Simulation summary

1. NaSr2InBr6 (R3, no. 146): DFT-PBEsol hole mass (harmonic mean over directions) 4.378 m_e, shear modulus (Hill average) 5.21 GPa, Young's modulus (Hill average) 14.37 GPa, elastic constant C11 27.28 GPa, elastic constant C12 18.15 GPa, elastic constant C13 16.37 GPa
2. Li4AgAu3S4 (C2/m, no. 12): DFT-r2SCAN hole mass (harmonic mean over directions) 0.442 m_e, highest zone-centre vibration of the computed cell 401.7 cm⁻¹, energy of mixing from LiAgS and LiAuS in the Cmme structure -3.572 meV/atom
3. CsRb2BiF6 (R3, no. 146): DFT-r2SCAN (remark: doubtful) hole mass (harmonic mean over directions) 4.651 m_e
4. cesium tantalate (CsTaO3) (R-3, no. 148): DFT-r2SCAN (remark: doubtful) hole mass (harmonic mean over directions) 4.354 m_e
5. Cd2HgS2Te (I-4m2): r2SCAN+rVV10 hole mass (harmonic mean over directions) 0.177 m_e
6. K2LuTlI6 (R3, no. 146): MVS hole mass (harmonic mean over directions) 1.528 m_e
7. Zr2TeSe6 (C2/m, no. 12): OFR2 (remark: doubtful) hole mass (harmonic mean over directions) 1.157 m_e
8. Ga2Se2S (Cm, no. 8): DFT-r2SCAN (remark: doubtful) hole mass (harmonic mean over directions) 0.848 m_e
9. Ga2AlPAs2 (Imm2, no. 44): DFT (LDA) hole mass (harmonic mean over directions) 0.158 m_e
10. Cd4HgZnTe6 (P3m1, no. 156): DFT-PBEsol (remark: doubtful: the gap is so narrow that the bands may be inverted) hole mass (harmonic mean over directions) 0.089 m_e
11. GaB2N2P (I-4m2, no. 119): DFT-PBEsol hole mass (harmonic mean over directions) 0.329 m_e, shear modulus (Hill average) 164.6 GPa, Young's modulus (Hill average) 393.1 GPa, elastic constant C11 450.6 GPa, elastic constant C12 38.27 GPa
12. magnesium iron hydride (Mg2FeH6) (Fm-3m, no. 225): DFT (LDA) (remark: doubtful) hole mass (harmonic mean over directions) 6.806 m_e
13. Al2GaN3 (P-3m1, no. 164): DFT (LDA) (remark: doubtful) hole mass (harmonic mean over directions) 1.460 m_e
14. BeSiP2 (Pna21, no. 33): GLLB-SC hole mass (harmonic mean over directions) 0.414 m_e
15. ordered FrNaTe0.25Se0.75 (I4mm, no. 107): TASK hole mass (harmonic mean over directions) 1.305 m_e
16. Ag2CdSiTe4 (I-42m, no. 121): DFT-PBEsol (remark: doubtful: the gap is so narrow that the bands may be inverted) hole mass (harmonic mean over directions) 0.091 m_e
17. NaInGeO4 (I-4, no. 82): DFT-HSE06 (remark: doubtful) hole mass (harmonic mean over directions) 5.633 m_e
18. Sr2ZnO2Cl2 (C2/m, no. 12): DFT-r2SCAN hole mass (harmonic mean over directions) 2.359 m_e
19. barium hafnium sulfide (BaHfS3) (R-3c, no. 167): r2SCAN+D3(BJ)-ATM (remark: doubtful) hole mass (harmonic mean over directions) 0.359 m_e
20. Na2CaSiSe4 (I-42m, no. 121): DFT-PBEsol hole mass (harmonic mean over directions) 0.685 m_e, elastic constant C11 49.45 GPa, elastic constant C12 12.15 GPa, elastic constant C13 19.88 GPa, elastic constant C33 78.63 GPa
21. TiN2O6F2 (P-3, no. 147): DFT-r2SCAN (remark: doubtful) hole mass (harmonic mean over directions) 2.157 m_e
22. Zn2SnSe2S2 (C2, no. 5): DFT-r2SCAN hole mass (harmonic mean over directions) 0.402 m_e, highest zone-centre vibration of the computed cell 334.5 cm⁻¹, energy of mixing from Zn2SnSe4 and Zn2SnS4 in the I-42m structure 3.917 meV/atom
23. Pb4Se3S (Cm): optB88-vdW hole mass (harmonic mean over directions) 0.786 m_e
24. ordered SiTe1.5S0.5 (C2, no. 5): DFT-r2SCAN hole mass (harmonic mean over directions) 0.788 m_e, highest zone-centre vibration of the computed cell 470.4 cm⁻¹, energy of mixing from SiS2 and SiTe2 in the I-42d structure 28.12 meV/atom
25. InSbO3 (R3m): LAK (remark: doubtful) hole mass (harmonic mean over directions) 2.031 m_e
26. YInOSe2 (P4/nmm): PBEsol+SOC hole mass (harmonic mean over directions) 0.403 m_e
27. Sr2PdPtH8 (C2/m, no. 12): r2SCAN+D3(BJ) hole mass (harmonic mean over directions) 0.611 m_e, highest zone-centre vibration of the computed cell 2152 cm⁻¹, energy of mixing from SrPtH4 and SrPdH4 in the Immm structure 0.130 meV/atom
28. Mg2Zn4Se4STe (P1): DFT-PBEsol hole mass (harmonic mean over directions) 0.316 m_e, shear modulus (Hill average) 21.60 GPa, Young's modulus (Hill average) 57.55 GPa, highest zone-centre vibration of the computed cell 336.2 cm⁻¹, energy of mixing from Mg2Zn4S5Te and Mg2Zn4Se5Te in the P3 structure -2.249 meV/atom, Poisson's ratio (Hill average) 0.332
29. CaHgO2 (P63/mmc, no. 194): vdW-DF2 hole mass (harmonic mean over directions) 1.335 m_e, shear modulus (Hill average) 18.48 GPa, Young's modulus (Hill average) 50.78 GPa, elastic constant C11 91.32 GPa, elastic constant C12 34.36 GPa
30. bismuth antimonate (BiSbO4) (I41/a, no. 88): AM05 hole mass (harmonic mean over directions) 1.381 m_e
31. BaTiN2 (I-42d, no. 122): r2SCAN+D3(BJ) hole mass (harmonic mean over directions) 0.697 m_e
32. lithium oxide (Li2O) (Fm-3m, no. 225), [111] axis strained uniaxially by +4.5%: DFT-PBEsol hole mass (harmonic mean over directions) 1.382 m_e, energy relative to the unstrained cell 5.767 meV/atom, uniaxial stress, positive in tension 5.402 GPa